DFT results

DFT-r2SCAN run on Co3CuN in Pm-3m, B substituting for N, 1 in 8 finished: electronic density of states near the Fermi level (within about 0.4 eV) = 0.521 states/eV per atom, spin polarisation in the vicinity of the Fermi level = -51.34 %, total spin moment per cell = 39.75 μB, maximum site-projected spin moment = 1.682 μB
DFT-PBEsol run on Ta₄AlSi in P4/mcc, tetragonal, W on the Ta site, 1 in 16 finished: electronic density of states near the Fermi level (within about 0.4 eV) = 0.607 states/eV per atom
rev-vdW-DF2 run on HfTaS2Se2 in P-3m1 finished: electronic density of states near the Fermi level (within about 0.4 eV) = 0.340 states/eV per atom
DFT-HSE06 run on KLi₂As in Pmmn, orthorhombic, (010) slab, 9.9 Å film finished: E_vac − E_VBM = 3.30 eV
DFT-r2SCAN run on MoNi₂, slab cut parallel to the (001) plane, about 8 Å thick ({0001} on the underlying hexagonal axes) finished: electronic density of states near the Fermi level (within about 0.2 eV) = 0.859 states/eV per atom
DFT-r2SCAN run on BaSrCu₂O₄ in P1̄, triclinic (remark: doubtful: it includes the strain energy of another functional's geometry) finished: formation energy from the elements = -1.90 eV/atom
r2SCAN+D3(BJ)-ATM run on trizirconium tetranitride in R3̄m, rhombohedral, O on the N site (3-fold site), 1 in 28 finished: substitution energy E_sub = -1.87 eV
DFT-r2SCAN run on BaFeAl₃ in Pm3̄m, cubic, Os on the Fe site, 1 in 7 finished: a = 4.707 Å, average distance from the dopant site to its 6 nearest neighbors = 2.455 Å, per-atom volume change ΔV/V0 = 1.368 %
MS-PBEl run on Rh2Co, (0001) film, about 13 Å thick ({111} on the underlying cubic axes), with Ag for the outermost Rh (remark: doubtful) finished: magnetic moment per atom = 0.84 μB per atom
r2SCAN+D3(BJ) run on CsTl2NbTe4 in I-42m, (001) surface, 18.0 Å film finished: E_vac − E_VBM = 5.42 eV
DFT-HSE06 run on A15 Cr₃Ge, Ga on the Cr site, 1 in 24 finished: substitution energy E_sub = 0.45 eV
v2-sregTM run on MnSnSe₄ in C2/m, monoclinic, two-dimensional structure, 2 layers (remark: doubtful) finished: work function φ = 5.83 eV